With SCAN, we obtain for LaNiCu2 (R3m) (remark: doubtful: it includes the strain energy of another functional's geometry) an E_form of -0.2 eV atom⁻¹.
With PET-OMAD-S (machine-learned potential), we obtain for HfNbMo2C4 (Pmm2) an E_form of -0.4 eV atom⁻¹.